Q: What does rev-vdW-DF2//r2SCAN+rVV10 give for the reaction O(surface) + H2S(g) → S(surface) + H2O(g) on initially bare (-111)-oriented monoclinic HfO2 with 3.1 × 10¹⁴ S atoms/cm² incorporated in place of O (1.31 nm² supercell) (remark: not checked against measurements)?
A: The mean differential reaction energy over the range from zero to this coverage is -0.06 eV and the mean reaction energy between 1.5 nm⁻² and this coverage is 0.16 eV.

Q: What does r2SCAN + transition-state theory with a kT/h prefactor give for a Si dangling bond (backed by two Si and one Ge, a model of the Pb1 centre) near the interface of SiO2 on pseudomorphic Si0.75Ge0.25(001) with the in-plane lattice constant of Si (1.0 Å into the Si0.75Ge0.25 from interface 1, total charge 0, reaction: Si• + HCl → Si-Cl + H) (remark: one path at one site in one model; a route with other bond changes is lower; not checked against measurements)?
A: The lg(kf/s⁻¹), ZPE-corrected, at 125 °C is -5.2, the lg(kf/s⁻¹), ZPE-corrected, at 400 °C is 2.4, the log10 of the backward rate constant in s⁻¹, including ZPE correction, at 125 °C is 9.1 and the log10 of the backward rate constant in s⁻¹, including ZPE correction, at 400 °C is 10.9.

Q: What does ωB97M-V//ωB97X-D3(BJ) give for the dissociation of gaseous ZrOI⁺ into ZrI and O⁺ (remark: not checked against measurements; a ground state's spin is unsure)?
A: The dissociation energy at 0 K is 14.51 eV.

Q: What does r2SCAN ΔSCF on r2SCAN+rVV10 geometries give for a C atom (bonded to 2 Ni and 3 Al of the surface) of reacted CF (split into C (on Al and Ni) and F (on Al)) on bare NiAl(110) (coverage 1.08 per nm²) (remark: its lab check passed, but had no case like this; other products may be lower)?
A: The C 1s binding energy (referenced to the Fermi level, calibrated to one measured line) is 282.44 eV.

Q: What does r2SCAN with HSE06 band edges give for the point defect Mn_{Ga} in beta-gallium(III) oxide (4i lattice site bonded to 6 O, mean bond length 2.00 Å, formation energies referenced to the elements in their standard phases) (remark: not checked against measurements)?
A: The midgap formation energy is -0.42 eV and the defect charge state q (EF at midgap) is 1 e.

Task: estimate the HSE06 (partly with r2SCAN force constants) + T-matrix and Boltzmann transport result for interstitial B in wurtzite AlN (space group P63mc) (charge +1, no free-carrier scattering, 1e20 defects/cm³) (remark: the same calculation in r2SCAN missed its lab check on dopants that give free carriers; the defect's scattering is probably a little low).
Answer: κL (⊥ c, 300 K) 164 W/(m K) and lattice thermal conductivity along the c axis at 300 K 152 W/(m K)

Task: estimate the HSE06 ΔSCF on r2SCAN+rVV10 geometries result for an O atom (in CH3O3S; bonded to S; accepting an H bond from O) of the adsorbed product of the step OH* + MeSO3H → O3SMe* + H2O on hydroxylated hexagonal La2O3(0001), with 10.0 OH per nm² (coverage 0.83 per nm²) (remark: its lab check passed, but had no case like this; one of several forms of this termination; the surface is metastable, as it has a lower form; the product may have lower forms; a little less sure, as it converged slowly).
Answer: O 1s BE (vs. E_vac of the adsorbate-free surface, one-point calibration to experiment) 536.11 eV

Task: estimate the HSE06 on r2SCAN geometries result for InAs (F-43m) with C on 3.12% of the As sites (5.6×10²⁰ cm⁻³) (periodic array of neutral dopants, at the undoped r2SCAN+rVV10 lattice, no spin-orbit coupling) (remark: not checked against measurements).
Answer: penetration of the Fermi level into the valence band 0.183 eV and EC − EF 0.465 eV

Q: What does LAK on r2SCAN geometries give for an O atom (bonded to 1 In and 3 Zn; 3.96 Å from the defect) at interstitial H (charge -1; as a hydroxyl; nearest metals Ga at 2.5 Å, Zn at 2.5 Å, In at 2.7 Å, Zn at 3.0 Å and In at 3.1 Å) in reduced-density amorphous InGaZnO4 (ρ = 5.24 g cm⁻³) (remark: such values missed their lab check; a learned potential made the glass; it may ionize in a larger cell; metals trap two of the electrons, and in HSE06 such forms are almost never as stable as charge +1; includes a lasting rearrangement of the glass)?
A: The NQCC C_Q for ¹⁷O is 1.03 MHz.

Q: What does transition-state theory on rev-vdW-DF2//r2SCAN+rVV10 give for the reaction O-H* + Ru(tmm)(CO)3 → O-Ru(CO)3(tmm·H)* (Ru(tmm)(CO)3 = tricarbonyl(trimethylenemethane)ruthenium) at a full inhibitor layer of butanal (bound by butanal + H* → C4H9O*; 3.0 per nm²), less one molecule per cell, on hydroxylated monoclinic ZrO2(-111), with 4.5 bridging OH per nm² (1.33 nm² cell, gas at 10 Pa) (remark: not checked against measurements; from a constrained structure, not a true saddle; the true top may be higher; with estimated vibrations)?
A: The Ea(from adsorbed state, 250 °C) in the Arrhenius rate law is 1.15 eV, the base-10 logarithm of the unimolecular rate constant from the adsorbed state in s⁻¹ at 250 °C is 2.9, the log kb (base 10, backward reaction, s⁻¹) at 250 °C is 6.7 and the log10(forward TOF / s⁻¹) at 250 °C, without the back reaction is -4.1.

Q: What does rev-vdW-DF2 on r2SCAN+rVV10 geometries give for the reaction Si-O + HBr → Si-Br + H-O of one molecule with one Si-O bond in OSG (SiCOH) with one methyl group per Si atom (modeled as Si22C22O33H66) (attack on Si bonded to 3 O and 1 C, cleaving one typical 1.63 Å bond to O that bridges 2 Si at 148°) (remark: not checked against measurements; the glass is a bond-switching model)?
A: The reactant complex energy with respect to the isolated molecule and the empty glass is -0.16 eV.

Task: estimate the HSE06 ΔSCF on r2SCAN+rVV10 geometries result for a surface O atom (bonded to H and Si, and to Zr of the adsorbate; level with the adsorbate-free surface's top heavy atom) beside the adsorbed product of the step O-Zr(NMe2)3* → O-ZrH(NMe2)2* + MeN=CH2 (earlier: Zr(NMe2)4 binds at O-H and loses NMe2 as HNMe2) on α-cristobalite SiO2(101) with 4.9 single silanols per nm² (coverage 0.61 per nm²) (remark: its lab check passed, but had no case like this; the product may have lower forms).
Answer: O 1s BE (vs. E_vac of the adsorbate-free surface, one-point calibration to experiment) 539.07 eV and O 1s binding energy shift relative to the substrate peak 1.12 eV

Task: estimate the transition-state theory on r2SCAN+rVV10 result for the ligand transfer O* + SOCl2 → O-SOCl* + Cl*, which hands Cl to a top Ti atom (originally bonded to 5 O) on bare anatase TiO2(101) surface (1.55 nm² supercell) (remark: not checked against measurements).
Answer: log10 of the rate per vacant site in s⁻¹ for barrier crossing from the gas phase, 1 Torr and 150 °C 4.2, log10 of the rate per vacant site in s⁻¹ for barrier crossing from the gas phase, 1 Torr and 250 °C 3.5, log10 of the rate per vacant site in s⁻¹ for barrier crossing from the gas phase, 1 Torr and 350 °C 3.1, log10 of the surface reaction rate constant in s⁻¹ at 150 °C, from the adsorbed state 7.2, log10 of the surface reaction rate constant in s⁻¹ at 250 °C, from the adsorbed state 8.2 and log10 of the surface reaction rate constant in s⁻¹ at 350 °C, from the adsorbed state 8.8

Q: What does transition-state theory on optB88-vdW//r2SCAN+rVV10 give for Si2Cl6 adsorbed on pristine TiN(100) (surface cell area 1.16 nm²) (remark: not checked against measurements; the adsorbed molecule has a nearly broken bond)?
A: The activation energy for molecular desorption from the Arrhenius equation at 250 °C is 3.00 eV, the log10 of the rate coefficient for molecular desorption in s⁻¹ at 150 °C is -18.1, the log10 of the rate coefficient for molecular desorption in s⁻¹ at 250 °C is -11.2, the log10 of the rate coefficient for molecular desorption in s⁻¹ at 350 °C is -6.6 and the log10 of the rate coefficient for molecular desorption in s⁻¹ at 450 °C is -3.2.

Q: What does RPBE//r2SCAN+rVV10 give for the reaction Cl* + H* → HCl(g) (recombinative desorption; both atoms leave one Si atom) with both atoms from the first of two neighbouring top atoms that aren't dimerised (SiH-Cl and SiH-H) on Si(001)-2×1:H (otherwise fully H-covered) at −1.5% in-plane strain (2.29 nm² supercell) (remark: not checked against measurements)?
A: The reaction energy with products at infinite separation is 1.78 eV, the ΔE(ads. products), pre-desorption reaction energy is 1.75 eV and the energy required to desorb the gaseous product is 0.03 eV.

Q: What does LC-ωPBE-D3(BJ)/SMD//B3LYP-D4 give for HF2⁻-induced Ge–Ge cleavage of Ge(GeH3)(OH)2-GeH3 in water (cluster model for Ge) (with 3 extra explicit water molecules and 1 M etchant, via an associative route) (remark: this method missed its lab check)?
A: The relative Gibbs energy of the pre-reactive complex (25 °C, separated reactants as zero) is 18.4 kJ/mol, the ΔG_TS1 relative to the sum of the isolated reactants (Ge–F bond making, T = 25 °C) is 55.0 kJ/mol, the ΔG of the adduct intermediate with respect to the separate reactants at 25 °C is 49.3 kJ/mol, the TS2 free energy referenced to the infinitely separated reactants (Ge–Ge bond rupture and H transfer, 25 °C) is 153.5 kJ/mol and the product-complex free energy at 25 °C, referenced to the free reactants is 1.4 kJ/mol.

Task: estimate the HISS result for an O vacancy with 2 N in place of 2 O beside it near the interface of amorphous HfO2 on amorphous InGaZn4O7 (0.2 angstroms inside the HfO2 (amorphous) from interface 1) (remark: one site in one model; the glass itself may hold the carrier; the defect moves or rebonds away from this site; the same calculation in HSE06 missed its lab check).
Answer: Fermi level above the amorphous InGaZn4O7 VBM at which charge states +4 and +1 have equal formation energy 2.95 eV and Fermi level above the amorphous InGaZn4O7 VBM at which charge states +1 and 0 have equal formation energy 3.19 eV

Task: estimate the a collision-limit estimate on PBE0-D3(BJ) with Lindemann falloff result for the gas-phase reaction Pt(MeCp)(CH3)3 → Pt(CH3)3 + MeCp (remark: not checked against measurements).
Answer: upper bound on the rate constant as log10(k/s⁻¹), 300 °C, 100 Pa N2 -5.2

Q: What does ωB97M-V/C-PCM//B3LYP-D4 give for the breaking of the Si–H bond in Si(OH)F2-H by aqueous HF2⁻ (with 3 extra explicit water molecules and 1 M etchant, via an associative route) (remark: this method missed its lab check)?
A: The activation free energy at 25 °C (largest rise from the reactants or any earlier minimum, on or off the pathway) is 57.4 kJ/mol and the log10 of the Eyring rate constant per bond (s⁻¹) at 25 °C and 1 M etchant is 2.7.

Q: What does HSE06-D3//r2SCAN+rVV10 give for atomic O adsorbed on 4H-SiC(000-1), with one H on each top C atom (coverage 1.02 per nm², reacted: OH (with H from the surface, on C)) (remark: not checked against measurements; other products may be lower)?
A: The reactive adsorption energy relative to the gas-phase molecule (negative = exothermic) is -3.78 eV.

Q: What does r2SCAN-D4//ωB97X-D3(BJ) give for dissociative electron capture by gaseous B(OH)3 to form the B(OH)2⁻ anion and neutral OH (remark: not checked against measurements)?
A: The thermodynamic threshold energy at 0 K is 5.75 eV.

Q: What does rev-vdW-DF2//PBE0-D3(BJ) give for the gas-phase reaction AlH(CH3)2 → AlH(CH3) + CH3 (remark: not checked against measurements)?
A: The reaction enthalpy ΔrH at T = 298 K is 329.2 kJ/mol.

Task: estimate the HSE06 ΔSCF on r2SCAN+rVV10 geometries result for a C atom (in C4H14N3Ti; bonded to 3 H and N; one of 4 alike) of the adsorbed product of the step N-Ti(NMe2)3* + NH3 → N-Ti(NH2)(NMe2)2* + HNMe2 (earlier: Ti(NMe2)4 binds at N-H and loses NMe2 as HNMe2) on β-Si3N4(0001) with 6.0 NH2 and 6.0 NH per nm² (coverage 0.67 per nm²) (remark: not checked against measurements; the product may have lower forms).
Answer: ΔBE(C 1s) vs. C bonded to 3 H and N in Ti(NMe2)4(g) -1.07 eV

Task: estimate the PBEsol ΔSCF on r2SCAN+rVV10 geometries result for a surface Ti atom (bonded to H and 8 Si, and to C and In of the adsorbate; level with the adsorbate-free surface's top heavy atom) beside reacted InMe3 (split into C2H6In (on Si and Ti) and CH3 (on Si)) on bare (001) surface of C54-TiSi2 (adsorbed at a surface density of 0.64 × 10¹⁴ per cm²) (remark: its lab check passed, but had no case like this; the thin slab distorts; the surface is metastable, as it has a lower form; other products may be lower).
Answer: Ti 2p3/2 binding energy shift relative to the substrate peak 0.64 eV